Simulation summary

formula & symmetry & case & method & remark & result \\
\hline
Co₃Pd₂Ni₅ & Cm, No. 8 & neutral Co_{Pd} defect (next to 5 Co, 3 Ni and 5 Pd), 30-atom cell, μi = μi(pure element) & r2SCAN-L & doubtful: it includes the strain energy of another functional's geometry & formation energy E_f 0.02 eV \\
rutile germanium oxide & - & Se_{O} defect, substitution level 1/32 & MACE-MPA-0 (machine-learned potential) & doubtful & substitution energy 6.03 eV \\